Simulation summary

DFT-PBEsol predicts that tetragonal HfO2:Si (P42/nmc, Si at 6.25% of cations) (lattice-matched to the polar phase's (001) plane under -2% biaxial strain, own minimum-energy orientation, cation disorder from a single Hf30Si2O64 SQS) (remark: the same calculation in r2SCAN+rVV10 missed its lab check; the tetragonal cell is distorted, and is tetragonal only on average) has a mean static permittivity (at fixed strain) of 24.6, a static permittivity normal to the film (at fixed strain, with its fourfold axis along the film's normal) of 19.7, a lowest principal static permittivity (at fixed strain) of 19.2, a middle principal static permittivity (at fixed strain) of 23.6 and a highest principal static permittivity (at fixed strain) of 31.1. B2GP-PLYP-D3(BJ)//ωB97X-D3(BJ) gives gaseous Sn(NCO)4 (name: tetrakis(isocyanato)tin) (remark: not checked against measurements) a vertical ionization energy of 11.72 eV, an adiabatic ionization energy of 10.97 eV, a vertical electron affinity of 0.80 eV, an adiabatic electron affinity of 2.57 eV and an anion vertical detachment energy of 4.24 eV.